| formula | system | theory | remark | result |
|---|---|---|---|---|
| OSG network (SiCOH) of composition Si32C16O48H32 whose bridging units are 25% CH2 | reaction Si-O + H2S → Si-SH + H-O of one molecule with one Si-O bond, at one 1.63 Å bond picked for a low transition state, with the attacked Si bonded to 3 O and 1 C, and the leaving O to 2 Si at an angle of 138° to the bond, before the molecule comes | r2SCAN+rVV10 | the glass is a bond-switching model | Bader charge of the attacked Si 3.14 e; Bader charge of the leaving O -1.64 e |
| a-Si2N2O | reaction Si-O + H2S → Si-SH + H-O of one molecule with one Si-O bond, representative 1.61 Å Si–O bond in the empty glass, attacked Si with 1 O + 3 N, leaving O with 2 Si at 163° to the bond | r2SCAN+rVV10 | a learned potential made the glass | Bader charge of the attacked Si 3.12 e; Bader charge of the leaving O -1.64 e |
| Si42C10O64 model of amorphous silicon oxycarbide containing 9 at.% carbon and no hydrogen | reaction Si-O + HBr → Si-Br + H-O of one molecule with one Si-O bond, pristine site before the molecule arrives: 1.67 Å Si–O bond selected for low product energy, Si coordinated by 4 O, leaving O by 2 Si, angle to the bond 133° | r2SCAN+rVV10 | the glass is a bond-switching model | Bader charge of the attacked Si 3.26 e; Bader charge of the leaving O -1.61 e |
| SiOₓ (amorphous, x = 1.5, cell formula Si44O66) | reaction Si-Si + HCl → Si-Cl + H-Si of one molecule with one Si-Si bond, at one 2.3 Å bond picked for a low transition state, with the attacked Si bonded to 2 O and 2 Si, and the leaving Si to 3 O and 1 Si at angles of 107°, 108° and 116° to the bond, before the molecule comes | r2SCAN+rVV10 | the glass is a bond-switching model | Bader charge of the attacked Si 1.72 e; Bader charge of the leaving Si 2.35 e |
| Si30B8O72 model of borosilicate glass with four B for every 15 Si | reaction Si-O + NH3 → Si-NH2 + H-O of one molecule with one Si-O bond, product of attack on a representative 1.61 Å Si–O bond, attacked Si initially coordinated by 4 O, leaving O by 2 Si at 153° to that bond | r2SCAN+rVV10 | the glass is a bond-switching model | Bader charge of the attacked Si 3.23 e; Bader charge of the leaving O -1.51 e; Bader charge of the molecule's N -1.63 e; Bader charge of the transferred H 0.65 e |
| hydrogenated amorphous Si network (H12Si108) in which 10% of the atoms are H | reaction Si-H + H2S → Si-SH + H2 of one molecule with one Si-H bond, at one 1.5 Å bond picked as typical, with the attacked Si bonded to 1 H and 3 Si, and the leaving H to 1 Si, at the transition state | r2SCAN+rVV10 | a learned potential made the glass | Bader charge of the attacked Si 0.32 e; Bader charge of the leaving H -0.29 e; Bader charge of the molecule's S -0.46 e; Bader charge of the transferred H 0.12 e |
| amorphous SiOCN with 11% H (modelled as Si40O40N18C10H14) | reaction Si-N + HBr → Si-Br + H-N of one molecule with one Si-N bond, at one 1.69 Å bond picked for a low transition state, with the attacked Si bonded to 2 O and 2 N, and the leaving N to 1 H and 2 Si at angles of 117° and 135° to the bond, in the product | r2SCAN+rVV10 | the glass is a bond-switching model; the attacked bond doesn't fully break | Bader charge of the attacked Si 3.09 e; Bader charge of the leaving N -1.64 e; Bader charge of the molecule's Br -0.70 e; Bader charge of the transferred H 0.42 e |
| fluorine-doped silicate glass (SiOF) with 7 at% F (Si36F8O68 supercell) | reaction Si-O + HBr → Si-Br + H-O of one molecule with one Si-O bond, precursor state, intact molecule beside a representative 1.62 Å bond in a 150° Si–O–Si bridge, target Si bound to 4 O, departing O to 2 Si | r2SCAN+rVV10 | the glass is a bond-switching model | Bader charge of the attacked Si 3.28 e; Bader charge of the leaving O -1.64 e; Bader charge of the molecule's Br -0.14 e; Bader charge of the transferred H 0.18 e |
| densified vitreous SiO2 | reaction Si-O + H2 → Si-H + H-O of one molecule with one Si-O bond, at the TS for cleavage of one typical Si–O bond (length 1.63 Å, Si–O–Si angle 131°, Si center bound to 4 O, departing O to 2 Si) | r2SCAN+rVV10 | the glass is a bond-switching model; a higher saddle may lie on the way | Bader charge of the attacked Si 3.21 e; Bader charge of the leaving O -1.55 e; Bader charge of the molecule's attacking H -0.61 e; Bader charge of the transferred H 0.59 e |
| amorphous Si36O75H6 cell representing SiO2 with one OH per six silicon atoms | reaction Si-OH + CH3OH → Si-OCH3 + H2O of one molecule with one Si-OH bond, at one 1.61 Å bond picked for a low transition state, with the attacked Si bonded to 4 O, and the leaving O to 1 H and 1 Si at an angle of 120° to the bond, in the product | r2SCAN+rVV10 | the glass is a bond-switching model | Bader charge of the attacked Si 3.26 e; Bader charge of the molecule's O -1.40 e |